Task: estimate the r2SCAN+rVV10 result for orthorhombic ZrP2S7 [Fddd, #70].
Answer: magnetization M 0.0 μB/atom

Q: What does r²SCAN give for cubic perovskite KNiF3?
A: The average volume per atom is 13 A^3/atom.